3C-CSi (F-43m, No. 216); PBEsol+D3 (remark: doubtful: it includes the strain energy of another functional's geometry); ΔEf -0.27 eV per atom [experimental value: formation enthalpy -65.3 kJ/mol (β, cubic, 298 K)]
CdHgTe2 (P3m1, No. 156); PET-MAD-S 1.6 (machine-learned potential); ΔEf -0.39 eV per atom
SSe3SnTi (Pm, No. 6); PET-OMAD-S (machine-learned potential) (remark: doubtful: it includes the strain energy of another functional's geometry); ΔEf -0.72 eV per atom
Ag2BrI (C2/m, No. 12); GGA-PBE; ΔEf -0.33 eV per atom
Pt2Se6Sn (C2/m, No. 12), two-dimensional crystal, 1 layer thick; PBE+D3(BJ); ΔEf -0.26 eV per atom
KSe2Ti (R3m, No. 160); MACE-MPA-0 (machine-learned potential); ΔEf -1.19 eV per atom
CsInO2 (P63/mmc, No. 194); GGA-PBEsol; ΔEf -1.54 eV per atom
MgZnBr4 (P2/m); PBE+D4 (remark: doubtful: it includes the strain energy of another functional's geometry); ΔEf -1.41 eV per atom
HfS2Se2Sn (P2/m, No. 10), two-dimensional crystal, 1 layer thick; r²SCAN+rVV10 (remark: doubtful: it includes the strain energy of another functional's geometry); ΔEf -0.97 eV per atom
AlB2-type VB2 (P6/mmm); r²SCAN (remark: doubtful: it includes the strain energy of another functional's geometry); ΔEf -0.76 eV per atom [experimental value: formation enthalpy -203.9 kJ/mol, or -0.7044 eV/atom (hexagonal)]
Al6InN8Sc (Cm, No. 8); PET-MAD-S 1.6 (machine-learned potential); ΔEf -1.41 eV per atom
LiC12 (P6/mmm); PBE+D4 (remark: doubtful: it includes the strain energy of another functional's geometry); ΔEf -0.05 eV per atom
AsIn2N (R3m, No. 160); r²SCAN (remark: doubtful: it includes the strain energy of another functional's geometry); ΔEf 0.02 eV per atom
Pb3SSeTe (P3m1, No. 156); PET-MAD-S 1.6 (machine-learned potential); ΔEf -0.62 eV per atom
HfO6Sr2Ti (I4/m, No. 87); MACE-MPA-0 (machine-learned potential); ΔEf -3.41 eV per atom
GePt6Si2 (P-6, No. 174); PET-OMAD-S (machine-learned potential); ΔEf -0.58 eV per atom
BiInSbScTe6, two-dimensional crystal; r²SCAN (remark: doubtful: it includes the strain energy of another functional's geometry); ΔEf -0.53 eV per atom
C5Hf6 (C2/m, No. 12); r²SCAN (remark: doubtful: it includes the strain energy of another functional's geometry); ΔEf -1.09 eV per atom
Hf5Nb3C8 (P4/mmm); GGA-PBEsol; ΔEf -0.88 eV per atom
B2NP (R3m, No. 160); GGA-PBEsol; ΔEf -0.35 eV per atom
HfNbO8TiV (Pm, No. 6); r²SCAN (remark: doubtful: it includes the strain energy of another functional's geometry); ΔEf -3.20 eV per atom
MgZn4O5 (R3m); SevenNet-0+D3(BJ) (machine-learned potential); ΔEf -1.73 eV per atom
Br8CdLi3Na3 (C2/m, No. 12); r²SCAN+D3(BJ) (remark: doubtful: it includes the strain energy of another functional's geometry); ΔEf -1.78 eV per atom
PtPd2NiGe4 (Pm); PET-OMat-S (machine-learned potential); ΔEf -0.41 eV per atom
GaSn3Zr5 (P63/mcm, No. 193); GGA-PBEsol; ΔEf -0.75 eV per atom
SnPb3F8 (Pm-3m); GGA-PBE (remark: doubtful: it includes the strain energy of another functional's geometry); ΔEf -2.30 eV per atom
GeO8Si2Sn (P1, No. 1); MACE-MPA-0 (machine-learned potential); ΔEf -2.30 eV per atom
SSeSn (C2/m, No. 12); PET-MAD-S 1.6+D3(BJ) (machine-learned potential); ΔEf -0.52 eV per atom
monoclinic CrO4Sr; GGA-PBEsol; ΔEf -2.47 eV per atom [experimental value: formation enthalpy -1435 kJ/mol (monoclinic)]
BiLi4Mg3 (Im-3m, No. 229); GGA-PBEsol; ΔEf -0.22 eV per atom
TaTe4W (Cm, No. 8), two-dimensional crystal, 1 layer thick; PBE+D3(BJ); ΔEf -0.05 eV per atom
BrMoP (P63mc, No. 186), two-dimensional crystal, 1 layer thick; PBE+D3(BJ); ΔEf -0.13 eV per atom